Computed values

With r2SCAN, we obtain for ZnSnS3 (R-3) an enthalpy of formation of -0.61 eV per atom. Calculations on SnZn3Se3Te (R3m) with mBEEF yield an average DOS within approximately ±0.2 eV of the Fermi level of 0.168 states/eV per atom. Calculations on AuAsTe4 (C2/m, No. 12) (at 6 GPa) with r2SCAN (remark: without LO-TO splitting) yield a top zone-centre optical mode of 172 cm⁻¹. Calculations on MgNiPdAl (I4/mmm, No. 139) with PBEsol+DMFT yield a max. long-lived d moment (PM state) of 0.070 μB, a largest instantaneous d-electron local moment of 0.898 μB and a quasiparticle mass renormalization of 1.140. With LDA, we obtain for SnSi3 (C2/m, No. 12) an enthalpy of formation of 0.11 eV per atom. With r2SCAN+rVV10, we obtain for CdGa2S3Se (P1, No. 1) a computed energy gap of 2.49 eV. Calculations on CaMgPb (P4/nmm, No. 129) (at 2 GPa) with r2SCAN+SOC yield an average DOS within approximately ±0.2 eV of the Fermi level of 0.148 states/eV per atom. With PBEsol, we obtain for ScGaAl2N4 (Pmm2) (+4.5% biaxial strain in the (001) plane, other dimensions held) a strain energy E_s of 51.21 meV atom⁻¹ and an average in-plane stress (tensile positive) of 14.71 GPa. Calculations on Hf3S2SeTe3 (R3, No. 146) (-2% biaxial strain in the (0001) plane) with rVV10 yield an average DOS within approximately ±0.2 eV of the Fermi level of 0.276 states/eV per atom, a strain energy E_s of 7.416 meV atom⁻¹ and an average in-plane stress (tensile positive) of -2.287 GPa. Calculations on MgCdZn5O7 (R3m, No. 160) with PBEsol+U yield a V/N of 11.5 A^3/atom. With PBEsol, we obtain for BaSiF6 (Fm-3m, No. 225) (+4.5% biaxial strain in the (001) plane) a static dielectric constant of 7.5. Calculations on GeSiC2 (P-6m2, No. 187) with r2SCAN+D3(BJ) yield a V/N of 15.0 A^3/atom. With r2SCAN+D3(BJ), we obtain for H2AlBr5 (P1, No. 1) a V/N of 27.5 A^3/atom. With r2SCAN+rVV10, we obtain for CaPdRuGe2 (I-4m2, No. 119) a computed energy gap of 0.00 eV. Calculations on CdBiP (I212121, No. 24) with PBEsol yield an average DOS within approximately ±0.2 eV of the Fermi level of 0.039 states/eV per atom. Calculations on TiNBr (R-3m, No. 166) with DD-r2SCANH+SOC yield a computed minimum direct band gap of 2.335 eV.